First-principles data

Substitutional nickel on the hafnium site (Ni_Hf) in tetragonal hafnium silicate in I41/amd, #141 was studied in r2SCAN, where its distance from the Ni atom to its nearest neighbour, O (charge +2) equals 1.83 Å, its displacement of the Ni atom from the lattice site (charge +2) equals 0.48 Å, its distance from the Ni atom to its nearest neighbour, O (charge -1) equals 2.00 Å, its displacement of the Ni atom from the lattice site (charge -1) equals 0.20 Å, its distance from the Ni atom to its nearest neighbour, O (charge -2) equals 2.07 Å and its displacement of the Ni atom from the lattice site (charge -2) equals 0.34 Å. Ni on Ti's site in tetragonal BaTiO3 in P4mm was studied in DD-RSH-CAM (remark: the perfect host is probably unstable at 0 K; this charge state isn't settled), where its distance from the Ni atom to its nearest neighbour, O (charge +2) equals 1.90 Å, its displacement of the Ni atom from the lattice site (charge +2) equals 0.56 Å, its distance from the Ni atom to its nearest neighbour, O (charge +1) equals 2.04 Å and its displacement of the Ni atom from the lattice site (charge +1) equals 0.22 Å.